First-principles data

## Mg2CoTa2O8 in C2/c
r2SCAN, with HSE06's ε∞ results
static dielectric constant: 14

## BaGaBi2 in #15
r2SCAN+rVV10 results
magnetic moment: 0.0 μB/atom